Computed values

With GGA-PBE, we obtain for trigonal K$_{3}$AgCr$_{2}$O$_{8}$ (space group P-3m1, no. 164) (under +1.12% shear between [0001] and [1-100]) (remark: doubtful: the cell may not be fully relaxed) a m$_{e}$* of 2.96 m_0.
With GGA-PBE, we obtain for trigonal BaAlSiH (space group P3m1, no. 156) (-0.5% (0001) biaxial strain) a m$_{e}$* of 0.29 m_0.
Calculations on rhombohedral WS$_{2}$ ((0001) plane strained biaxially by -2.25%, remaining dimensions unchanged) with r²SCAN+D3(BJ) yield a m$_{e}$* of 0.48 m_0.
Calculations on rock-salt NaBr with r²SCAN yield a m$_{e}$* of 0.33 m_0.
Calculations on tetragonal SrCaTi$_{2}$O$_{6}$ (space group I-42m, no. 121) with r²SCAN (remark: doubtful) yield a m$_{e}$* of 0.85 m_0.
Calculations on wurtzite MgTe with LDA (VWN) yield a m$_{e}$* of 0.16 m_0.
Calculations on ZrO2 (space group P42/nmc) (+1.2% uniaxial strain along [110]) with r²SCAN yield a m$_{e}$* of 0.82 m_0.
With r²SCAN, we obtain for a two-dimensional structure of CdH$_{2}$O$_{2}$ a m$_{e}$* of 0.45 m_0.